r2SCAN+D3(BJ)-ATM gives the neutral point defect Cs_i in Cs3H2F (P-3m1, no. 164) (24-atom host supercell, chemical potentials taken from the elemental phases) an E_f of 2.9 eV.

DFT-HSE06 predicts that the neutral point defect V_Zn (site 2 of 4) in MgCoZn12 (C2/m, no. 12) (28-atom host supercell, chemical potentials taken from the elemental phases) (remark: doubtful: it includes the strain energy of another functional's geometry) has an E_f of 0.4 eV.

DFT (LDA) gives the neutral point defect V_Sc (11-fold site) in Sc4RhNi2 (R-3m, no. 166) (28-atom host supercell, chemical potentials taken from the elemental phases) (remark: doubtful: it includes the strain energy of another functional's geometry) an E_f of 2.2 eV.

SCAN+rVV10 predicts that the neutral point defect N_i in Ta3VN4 (P-6m2, no. 187) (32-atom host supercell, chemical potentials taken from the elemental phases) (remark: doubtful: it includes the strain energy of another functional's geometry) has an E_f of 4.1 eV.

DFT-PBEsol predicts that the neutral point defect V_Pt (site 4 of 4) in Sc2Pt9Zn (P4/mmm, no. 123) (24-atom host supercell, chemical potentials taken from the elemental phases) has an E_f of 1.7 eV.

rev-vdW-DF2 predicts that the neutral point defect C_i in Y4GeBiSe2 (P2/m, no. 10) (32-atom host supercell, chemical potentials taken from the elemental phases) (remark: doubtful: it includes the strain energy of another functional's geometry) has an E_f of 2.1 eV.

DFT-HSE06 predicts that the neutral point defect O_i in Mg3PtPd2Zn3 (P-62m, no. 189) (27-atom host supercell, chemical potentials taken from the elemental phases) (remark: doubtful: it includes the strain energy of another functional's geometry) has an E_f of -1.9 eV.

r2SCAN+rVV10 gives a neutral Fe-on-Mn antisite (8-fold site) in Mn5FeNi4 (P4/m) (30-atom cell, from the pure elements) (remark: doubtful: it includes the strain energy of another functional's geometry) an E_f of 0.7 eV.